DFT results

Sn2GeSe3 [P3m1] was studied in DFT-r2SCAN, where its arithmetic mean of the Voigt and Reuss shear moduli equals 18.17 GPa, its Young's modulus (Voigt–Reuss–Hill average) equals 45.69 GPa, its elastic stiffness constant C$_{11}$ equals 83.27 GPa, its elastic stiffness constant C$_{12}$ equals 23.00 GPa and its elastic stiffness constant C$_{13}$ equals 22.40 GPa.